Crystal; Space group; Functional; Volume [Å3/atom]
PdNiSi2; Pmn21; PET-OMat-S (machine-learned potential); 13.6